1. non-crystalline InGaZnO4, Zn atom (bonded to 3 O; to 4 O without the defect; 1.96 Å from the defect) at an O vacancy (charge 0; the missing O was bonded to 1 In and 3 Zn; nearest metals In at 1.5 Å, Zn at 2.0 Å, Zn at 2.1 Å, Zn at 2.2 Å and Ga at 3.9 Å): HSE06 on r²SCAN geometries (remark: such values missed their lab check; a learned potential made the glass) ⁶⁷Zn quadrupolar coupling constant C_Q 18.2 MHz
2. methylated amorphous SiO2 (a model of SiOCH), with 2.8 Si-CH3 and 1.4 OH per nm², HfCl4 adsorbed, 1.45 nm² cell: optB88-vdW//r²SCAN+rVV10 (remark: not checked against measurements; one patch of a glass that a learned potential made; the slab may have a lower form) ΔE_ads for the molecularly adsorbed state (negative = stable) -1.02 eV